When Hg2STe (R3m) is calculated with GGA-PBE, the C33 is 68.81 GPa, the C44 is 10.09 GPa, the Poisson's ratio from the Hill-averaged bulk and shear moduli is 0.362, the polycrystalline longitudinal elastic wave velocity vl is 2.764 km/s, the polycrystalline transverse sound velocity is 1.287 km/s and the θD^el is 135.7 K.

We ran GGA-PBEsol on Zr5Al2C3 (R-3m) and found that its C33 is 248.5 GPa, its C44 is 100.0 GPa, its Poisson's ratio from the Hill-averaged bulk and shear moduli is 0.204, its polycrystalline longitudinal elastic wave velocity vl is 7.100 km/s, its polycrystalline transverse sound velocity is 4.328 km/s and its θD^el is 562.6 K.

When Ga2PAs (P3m1) is calculated with GGA-PBEsol, the C33 is 171.2 GPa, the C44 is 38.20 GPa, the Poisson's ratio from the Hill-averaged bulk and shear moduli is 0.244, the empirically predicted hardness HV is 7.146 GPa, the polycrystalline longitudinal elastic wave velocity vl is 5.413 km/s and the polycrystalline transverse sound velocity is 3.148 km/s.

When La2FeCoSi2 (P-4m2) is calculated with GGA-PBE, the C33 is 46.95 GPa and the C44 is 27.83 GPa.

We ran GGA-PBEsol on BaSr2Ti3O9 (P-3m1) and found that its C33 is 338.8 GPa, its C44 is 114.5 GPa, its Poisson's ratio from the Hill-averaged bulk and shear moduli is 0.238, its polycrystalline longitudinal elastic wave velocity vl is 7.835 km/s, its polycrystalline transverse sound velocity is 4.593 km/s and its θD^el is 661.0 K.

We ran GGA-PBE on NaInF4 (R-3m) and found that its C33 is 79.40 GPa, its C44 is 29.29 GPa, its Poisson's ratio from the Hill-averaged bulk and shear moduli is 0.324, its polycrystalline longitudinal elastic wave velocity vl is 4.502 km/s, its polycrystalline transverse sound velocity is 2.295 km/s and its θD^el is 320.8 K.

We ran GFN1-xTB (tight binding) on GeSi3C3Sn (P3m1) and found that its C33 is 251.5 GPa, its C44 is 21.37 GPa, its Poisson's ratio from the Hill-averaged bulk and shear moduli is 0.353, its polycrystalline longitudinal elastic wave velocity vl is 6.661 km/s, its polycrystalline transverse sound velocity is 3.178 km/s and its θD^el is 438.2 K.

When CsKF2 (R-3m) (at 2 GPa) is calculated with GGA-PBEsol, the C33 is 52.66 GPa, the C44 is 23.60 GPa, the Poisson's ratio from the Hill-averaged bulk and shear moduli is 0.318, the polycrystalline longitudinal elastic wave velocity vl is 3.795 km/s, the polycrystalline transverse sound velocity is 1.960 km/s and the θD^el is 236.5 K.

When K2Ca2AsBi (P4mm) is calculated with GGA-PBE, the C33 is 30.90 GPa, the C44 is 6.10 GPa, the Poisson's ratio from the Hill-averaged bulk and shear moduli is 0.281, the polycrystalline longitudinal elastic wave velocity vl is 3.122 km/s, the polycrystalline transverse sound velocity is 1.724 km/s and the θD^el is 170.4 K.

We ran GGA-PBE on SrPbHf2O6 (P4/mmm) and found that its C33 is 324.7 GPa, its C44 is 74.53 GPa, its Poisson's ratio from the Hill-averaged bulk and shear moduli is 0.263, its polycrystalline longitudinal elastic wave velocity vl is 5.722 km/s, its polycrystalline transverse sound velocity is 3.247 km/s and its θD^el is 442.1 K.

When Sc2InBN4 (P4/mmm) is calculated with GGA-PBEsol, the C33 is 244.4 GPa and the C44 is 65.47 GPa.

We ran PBE+D3 on Sb2SSeTe (R3m) and found that its C33 is 44.42 GPa, its C44 is 27.96 GPa and its Poisson's ratio from the Hill-averaged bulk and shear moduli is 0.238.

When GaP (F-43m) is measured, the Poisson's ratio is 0.305 (298 K), the longitudinal speed of sound is 6.32 km/s (298 K) and the transverse speed of sound is 3.75 km/s. When GaP (zincblende, F-43m) is measured, the Knoop hardness is 964 kgf/mm². We ran r²SCAN+D3(BJ) on 2H-gallium phosphide and found that its C33 is 204.2 GPa, its C44 is 45.49 GPa, its Poisson's ratio from the Hill-averaged bulk and shear moduli is 0.250, its empirically predicted hardness HV is 8.428 GPa, its polycrystalline longitudinal elastic wave velocity vl is 6.380 km/s and its polycrystalline transverse sound velocity is 3.682 km/s.

When rhombohedral KNbO3 (R3m) is calculated with GGA-PBEsol, the C33 is 227.2 GPa, the C44 is 28.52 GPa, the Poisson's ratio from the Hill-averaged bulk and shear moduli is 0.367, the polycrystalline longitudinal elastic wave velocity vl is 6.216 km/s, the polycrystalline transverse sound velocity is 2.846 km/s and the θD^el is 405.6 K.

When Tl2BrI (P4/mmm) is calculated with GGA-PBE, the C33 is 33.29 GPa and the C44 is 2.46 GPa.

We ran GGA-PBEsol on Ba2HfZrO6 (P4/mmm) and found that its C33 is 334.7 GPa and its C44 is 91.89 GPa.